Calculated properties

[PBEsol ΔSCF on r2SCAN+rVV10 geometries] (101) surface of α-cristobalite SiO₂ with a single-silanol density of 4.9 nm⁻², N atom (in C7H12NZr; bonded to 2 C and Zr) of the adsorbed product of the step O-Zr(C5H5)(NMe2)2* → O-ZrH(C5H5)(NMe2)* + MeN=CH2 (earlier: ZrCp(NMe2)3 binds at O-H and loses NMe2 as HNMe2), coverage 0.61 per nm² (remark: not checked against measurements; the product may have lower forms): N 1s core-level shift relative to N bonded to 2 C and Zr in gas-phase ZrCp(NMe2)3 = 0.69 eV
[r2SCAN ΔSCF] beta-trisilicon tetranitride, vacancy–Ge defect pair (V(Si)–Ge(Si)), charge -2, on the N site with 3 Si at 1.73 Å, atom: N with 2 Si at 1.62 to 1.63 Å, 1.9 Å from the defect (remark: such values missed their lab check): N 1s XPS chemical shift vs. the equivalent site in the defect-free crystal = -3.55 eV, N 1s XPS chemical shift vs. the mean of all nitrogen sites in the defect-free crystal = -3.44 eV, initial-state term of ΔEB(N 1s) (defective minus perfect crystal, same site) = -3.36 eV, screening contribution to the N 1s binding-energy shift with respect to the corresponding site in the pristine crystal = -0.19 eV
[r2SCAN ΔSCF on r2SCAN+rVV10 geometries] clean monoclinic HfO₂(1̄11) surface, N atom (in C6H18HfN3; bonded to 2 C and Hf) of the adsorbed product of the step Hf(NMe2)4 → Hf(NMe2)3* + NMe2*, coverage 0.76 per nm² (remark: not checked against measurements; the product may have lower forms): N 1s binding energy shift relative to N bonded to 2 C and one Hf in gas-phase TDMAH = 0.01 eV, initial-state N 1s binding energy shift (vs. N bound to 2 C and Hf in gaseous TDMAH) = 0.99 eV, screening contribution ΔE_scr to the N 1s XPS shift from N with 2 C and one Hf as nearest neighbours in Hf(NMe2)4 vapour = -0.98 eV
[HSE06 ΔSCF on r2SCAN geometries] wurtzite gallium(III) nitride (P6₃mc), H–H defect pair (Hᵢ–Hᵢ), charge 0, atom: N with 4 Ga at 1.94 to 1.98 Å, 2.2 Å from the defect (remark: such values missed their lab check): N 1s XPS chemical shift relative to the defect-free host = -0.10 eV